Simulation summary

We ran DFT-r2SCAN on orthorhombic CaCo2In5 (Immm) and found that its highest spin moment in any atom-centred sphere is 1.51 μB.
We ran r²SCAN+U+rVV10 on monoclinic Cs2Hg2NiBr8 (C2/m) and found that its highest spin moment in any atom-centred sphere is 1.66 μB.
We ran r²SCAN+rVV10 on monoclinic Tl2NpS2Cl2 (C2/m) and found that its highest spin moment in any atom-centred sphere is 2.88 μB.
We ran DFT-r2SCAN on triclinic SrYMnS4 (P-1) and found that its highest spin moment in any atom-centred sphere is 3.55 μB.